Crystal; Space group; System; Functional; Result
trigonal AlTaTiC; P3̄m1; neutral vacancy on the tantalum sublattice (VTa), 32-atom supercell, elemental reference states; MACE-MPA-0 (machine-learned potential); E_f 4.00 eV
tetragonal Al₄CuRh; I422; (100) surface plane, 12.1 Å thick; DFT-PBE; "mean NN distance 2.520 Å; geometric slab thickness excluding atomic radii 10.45 Å; min. internuclear distance 2.475 Å"